Simulation summary

| Formula | Space group | Functional | Remark | ΔHf [eV per atom] |
|---|---|---|---|---|
| MgAl5 | P-6m2 | hybrid DFT (HSE06) | - | 0.1 |
| orthorhombic La2IrPd | Amm2 | DFT (r2SCAN) | - | -0.8 |
| orthorhombic Cu2MnSiSe4 | Fmm2 | DFT (r2SCAN) | doubtful: it includes the strain energy of another functional's geometry | -0.5 |
| orthorhombic Ca3Fe2O5 | Immm | DFT-PBEsol | doubtful | -2.3 |
| Rb4MgP2 | R-3m | DFT-PBEsol | - | -0.3 |
| orthorhombic MoGa | Cmcm | hybrid DFT (HSE06) | - | 0.1 |
| trigonal RbScGeBr6 | P312 | vdW-DF-cx | - | -1.7 |
| cubic Li2CdIn | F-43m | DFT (LDA) | - | -0.4 |
| tetragonal CaRuCoAs2 | I-4m2 | BEEF-vdW | - | -0.6 |
| Ca4Zn3HgAs4 | P1 | SOGGA11 | - | -0.8 |
| trigonal SnSi4C5 | P3m1 | LAK | doubtful: it includes the strain energy of another functional's geometry | 0.1 |
| BaP2O6 | P-31m | DFT (LDA) | doubtful: it includes the strain energy of another functional's geometry | -2.8 |